1.8 nm HfO₂ film on 0.4 nm SiO₂ with a top electrode of TiN and 3 N in the oxygen atomic layer
functional: PBEsol interface lineup with HSE06 oxide band edges
effective work function: 4.17 eV

KGeBr3 (R3c)
functional: r²SCAN+rVV10
energy of formation: -1.1 eV/atom